Calculations on MoFeIr6 (P4/mmm, No. 123) with r2SCAN yield a net magnetic moment of 0.00 μB/atom.

Calculations on Rb3ScPu2Te6 (C2/m, No. 12) with HSE06 yield a theoretical least direct gap of 1.92 eV.

With r2SCAN+U, we obtain for SrNiTi(PO4)3 (R3) a magnetisation of 0.052 T.

With r2SCAN, we obtain for Sr2MgS3 (Pnma) a field gradient Vzz (Mg) of 0.45 ×10²¹ V/m², a field gradient's asymmetry (Mg) of 0.54, a quadrupole coupling size (Mg) of 2.17 MHz and a highest NQR line (Mg) of 0.619 MHz.

Calculations on Hf2ZrC3 (Pnma) with r2SCAN yield a mean Bader charge (Hf) of 2.06 e, a mean Bader charge (Zr) of 2.01 e and a mean Bader charge (C) of -2.04 e.

With r2SCAN, we obtain for Cu5Au2Al2 (C2/m, No. 12) a wavelength (dip in reflectance) of 400 nm and a reflectance (dip in reflectance) of 40 %.

With r2SCAN+rVV10, we obtain for AgN2HO6 (C2/c, No. 15) an electron density of states mass of 12 m_e, an effective density of conduction states at 300 K of 1e+21 per cm³, a distance to the next conduction band of 0.00 eV, a hole mass of 3.2 m_e, a hole density of states mass of 6.3 m_e and an effective density of valence states at 300 K of 3.9e+20 per cm³.

Calculations on ReN2 (P2_1/c, No. 14) with r2SCAN yield a volume of 8.9 Å³/atom.

With r2SCAN+U, we obtain for Rb2FeO4 (Pnma, No. 62) a mean electron effective mass of 6.40 m_e.

Calculations on YGaNpO6 (P-31c, No. 163) with r2SCAN yield a sizes of spin moments (with spin-orbit coupling, Np) of 0.95 μB and a net spin moment (with spin-orbit coupling) of 0.95 μB per formula unit.

With r2SCAN+rVV10, we obtain for Th4GeAsS2 (P2/m, No. 10) an absorption of a small sphere in water (400 to 700 nm) of 22 μm²/μm³ and an absorption of a small sphere in water (700 to 1350 nm) of 12 μm²/μm³.

With r2SCAN, we obtain for GdYO3 (Pnma, No. 62) an electrons per atom (filled shells, O 2p) of 4.9 and a band centre from the valence band top (filled shells, O 2p) of -1.35 eV.

With r2SCAN, we obtain for LaScSn6 (P4/mmm, No. 123) a permittivity at 633 nm (ε1) of -18 and a permittivity at 633 nm (ε2) of 26.

With r2SCAN, we obtain for La2Pd7Al12 (P-6, No. 174) a nearest neighbours (Pd–Al) of 2.49 Å, a nearest neighbours (La–Al) of 3.24 Å and a nearest neighbours (La–Pd) of 3.25 Å.

With r2SCAN, we obtain for Ba3Pd4Zn2 (C2/m, No. 12) a states at the Fermi level per eV per atom of its element (Ba 5d) of 0.65, a states at the Fermi level per eV per atom of its element (Pd 4d) of 0.18 and a states at the Fermi level per eV per atom of its element (Zn 3d) of 0.010.

Calculations on Ti5Ge (P-62m) with r2SCAN yield an elastic constant (C11) of 183 GPa, an elastic constant (C12) of 102 GPa, an elastic constant (C13) of 81.7 GPa, an elastic constant (C33) of 207 GPa and an elastic constant (C44) of 71.2 GPa.

With r2SCAN, we obtain for Ni6Zn5Sn (Cmmm, No. 65) a states at the Fermi level per eV per atom of its element (Ni 3d) of 0.47, a states at the Fermi level per eV per atom of its element (Zn 3d) of 0.009, a states at the Fermi level per eV per atom of its element (Sn 5s) of 0.045 and a states at the Fermi level per eV per atom of its element (Sn 5p) of 0.43.

With r2SCAN+U, we obtain for Ca3Mn3(AsO4)4 (P21/c) a net magnetic moment of 0.00 μB/atom.

Calculations on Ba2HfZrN4 (P4mm, No. 99) with r2SCAN yield a field gradient Vzz (Hf) of 8.57 ×10²¹ V/m², a field gradient's asymmetry (Hf) of 0.00, a quadrupole coupling size (Hf) of 698 MHz, a highest NQR line (Hf) of 150 MHz, a field gradient Vzz (Zr) of 2.50 ×10²¹ V/m² and a field gradient's asymmetry (Zr) of 0.00.

Calculations on TiTa3Cr8 (P3m1) with r2SCAN yield a mean Bader basin volume (Ti) of 10.0 Å³, a mean Bader basin volume (Ta) of 15.6 Å³ and a mean Bader basin volume (Cr) of 13.2 Å³.

Calculations on Cr4Mn (C2/m, No. 12) with r2SCAN yield an elastic constant (C11) of 204 GPa, an elastic constant (C12) of 48.4 GPa, an elastic constant (C13) of 15.2 GPa, an elastic constant (C22) of 184 GPa, an elastic constant (C23) of 44.7 GPa and an elastic constant (C33) of 205 GPa.

Calculations on PaNpO4 (R-3m, No. 166) with r2SCAN yield a sizes of spin moments (with spin-orbit coupling, Np) of 3.13 μB.

With r2SCAN+rVV10, we obtain for YGaF6 (C2/m, No. 12) (remark: elastically unstable) an elastic constant (C44) of 13.8 GPa, an elastic constant (C55) of 108 GPa, an elastic constant (C66) of 6.8 GPa, an elastic constant (C15) of -12.4 GPa, an elastic constant (C25) of 35.4 GPa and an elastic constant (C35) of 4.6 GPa.

With r2SCAN, we obtain for YPdAuZn (R3m, No. 160) a reflectance (450 nm) of 44 %, a reflectance (550 nm) of 62 %, a reflectance (633 nm) of 69 % and a reflectance (650 nm) of 70 %.